| Formula | System | Functional | Zero-point vibrational energy [eV] |
|---|---|---|---|
| gaseous BMe2(OSiMe3)⁺ | doublet, cation of: dimethyl(trimethylsiloxy)borane | ωB97X-D3(BJ) | 5.209 |
| gaseous NbO(OMe)2⁺ | singlet, cation of: dimethoxooxoniobium | ωB97X-D3(BJ) | 2.394 |
| gaseous AlI3⁻ | doublet, anion of: aluminium triiodide | ωB97X-D3(BJ) | 0.070 |
| gaseous BOF2 | name: difluorooxoboron | ωB97X-D3(BJ) | 0.327 |